Computed values

BeCdZn2S4 (beryllium cadmium zinc sulfide) [No. 160] by r²SCAN => lowest zone-center optical phonon frequency (negative if imaginary) 41.95 cm⁻¹, average electronic part of the relative permittivity 5.365, n∞ (orientational average) 2.316, birefringence Δn (ne − no) 0.052
SrScZn4 [Pmmm], on the lattice of CaScZn4 by GGA-PBEsol => lowest zone-center optical phonon frequency (negative if imaginary) 90.41 cm⁻¹
Mg-Co-Ga compound Mg3Co2Ga [No. 123] by SevenNet-l3i5 (machine-learned potential) => lowest zone-center optical phonon frequency (negative if imaginary) 89.80 cm⁻¹
RhIr2Mg3 [P4/mmm], on the lattice of RhNi2Mg3 by MACE-MPA-0 (machine-learned potential) => lowest zone-center optical phonon frequency (negative if imaginary) 89.83 cm⁻¹
C6MoNbSi4 [No. 156] by r²SCAN => lowest zone-center optical phonon frequency (negative if imaginary) 66.59 cm⁻¹
Mg3PtZn3Ge2 (magnesium platinum zinc germanide) [No. 189] by PET-OMAD-S (machine-learned potential) => lowest zone-center optical phonon frequency (negative if imaginary) 51.48 cm⁻¹
Fe2GeSiY [No. 107], -0.75% biaxial strain in the (001) plane by r²SCAN (remark: doubtful: it relaxed to a cell whose proportions differ from the given one's by over 8%) => lowest zone-center optical phonon frequency (negative if imaginary) 135.9 cm⁻¹
Ti3Pt3Sn2Si (titanium platinum tin silicide) [No. 156] by PET-OMat-S (machine-learned potential) => lowest zone-center optical phonon frequency (negative if imaginary) 63.71 cm⁻¹, lattice thermal conductivity at 300 K, averaged over x, y and z 12.06 W/mK, κL perpendicular to c at 300 K 12.53 W/mK, phonon thermal conductivity along the c-axis at 300 K 11.14 W/mK, mean κ_lat of the monoisotopic crystal at T = 300 K 12.27 W/mK
Nb-W compound NbW [No. 227], -3% uniaxial strain along [001], other dimensions held by PET-OMat-S (machine-learned potential) => lowest zone-center optical phonon frequency (negative if imaginary) 168.3 cm⁻¹
AgLuSSe [No. 166], -1.5% biaxial strain in the (11-20) plane by GGA-PBEsol => lowest zone-center optical phonon frequency (negative if imaginary) 50.95 cm⁻¹, average electronic part of the relative permittivity 9.254, n∞ (orientational average) 3.042
K2PtS2 (potassium platinum sulfide) [No. 36], at 1 GPa by r²SCAN => lowest zone-center optical phonon frequency (negative if imaginary) 22.46 cm⁻¹, average electronic part of the relative permittivity 4.895, n∞ (orientational average) 2.212
MgCd2HgTe4 (magnesium cadmium mercury telluride) [No. 111], at 1 GPa by MACE-MPA-0 (machine-learned potential) => lowest zone-center optical phonon frequency (negative if imaginary) 21.17 cm⁻¹
TaAs2 (tantalum diarsenide) [No. 129] by GGA-PBEsol => lowest zone-center optical phonon frequency (negative if imaginary) 100.7 cm⁻¹
BeZn2Te3 (beryllium zinc telluride) [No. 156] by r²SCAN => lowest zone-center optical phonon frequency (negative if imaginary) 41.85 cm⁻¹
AcCuO6S [No. 149] by SevenNet-l3i5+D3(BJ) (machine-learned potential) => lowest zone-center optical phonon frequency (negative if imaginary) 85.70 cm⁻¹
Pb2SeTe [No. 25], +2.4% uniaxial strain along [010], other dimensions held by GFN1-xTB (tight binding) => lowest zone-center optical phonon frequency (negative if imaginary) -79.51 cm⁻¹
Ti-Ag-Zn-Sn compound TiAgZnSn [No. 99] by PET-OMAD-S (machine-learned potential) => lowest zone-center optical phonon frequency (negative if imaginary) 56.72 cm⁻¹
Al4ZrTiO10 (aluminum zirconium titanium oxide) [No. 38] by GGA-PBEsol => lowest zone-center optical phonon frequency (negative if imaginary) 117.5 cm⁻¹, average electronic part of the relative permittivity 3.926, n∞ (orientational average) 1.981
Y-Pd compound YPd [No. 63], +2.4% uniaxial strain along [010], other dimensions held by MEAM (force field) => lowest zone-center optical phonon frequency (negative if imaginary) 15.18 cm⁻¹
SeTe5Zn6 [No. 146] by Stillinger-Weber (force field) => lowest zone-center optical phonon frequency (negative if imaginary) 63.18 cm⁻¹
Nb-V-Rh compound Nb2VRh [No. 123] by optPBE-vdW => lowest zone-center optical phonon frequency (negative if imaginary) 117.6 cm⁻¹
AsC2SeZr4 [No. 187] by GGA-PBEsol => lowest zone-center optical phonon frequency (negative if imaginary) 104.5 cm⁻¹, phonon-induced electrical resistivity parallel to the basal plane at 300 K 23.98 μΩ-cm, phonon-induced electrical resistivity in the c direction at 300 K 49.25 μΩ-cm, electron-phonon coupling strength λ 0.322, electron mean free path (EMFP) at 300 K 7.285 nm
Al3As2GaP2 [No. 156] by PET-MAD-S 1.6 (machine-learned potential) => lowest zone-center optical phonon frequency (negative if imaginary) 58.72 cm⁻¹
Zr-Nb-Al compound ZrNbAl4 [No. 216], +1% biaxial strain in the (001) plane by r²SCAN => lowest zone-center optical phonon frequency (negative if imaginary) 149.6 cm⁻¹
MoNbCN [P21/m] by GGA-PBEsol => lowest zone-center optical phonon frequency (negative if imaginary) 124.5 cm⁻¹
CdPb4SSe4 [I-4m2] by PET-OMAD-S (machine-learned potential) => lowest zone-center optical phonon frequency (negative if imaginary) -35.51 cm⁻¹
Fe5Pb [P-3m1] by r²SCAN => lowest zone-center optical phonon frequency (negative if imaginary) 113.9 cm⁻¹
InAl2NAs2 [Imm2] by PET-MAD-S 1.6 (machine-learned potential) => lowest zone-center optical phonon frequency (negative if imaginary) 97.39 cm⁻¹
HfZrPtS6 (hafnium zirconium platinum sulfide) [No. 156], +0.75% biaxial strain in the (0001) plane by r2SCAN+D3(BJ) => lowest zone-center optical phonon frequency (negative if imaginary) 22.95 cm⁻¹
W-Cr compound W4Cr [No. 87] by SevenNet-l3i5 (machine-learned potential) => lowest zone-center optical phonon frequency (negative if imaginary) 98.66 cm⁻¹
SrPbN2 (strontium lead nitride) [No. 122] by WC => lowest zone-center optical phonon frequency (negative if imaginary) 99.78 cm⁻¹
Pt3Se4TeS [Cm] by rVV10 => lowest zone-center optical phonon frequency (negative if imaginary) 84.54 cm⁻¹